[optB88-vdW] MnP2 (P6/mmm) (remark: not the ground state; doubtful: this method may have relaxed the cell to another structure than the given one): total magnetic moment per atom = 0.34 Bohr magnetons per atom
[vdW-DF2] WAlO4 (I41/a) (remark: doubtful: it includes the strain energy of another functional's geometry): relative energy vs. C2/m ordering = 114.2 meV per atom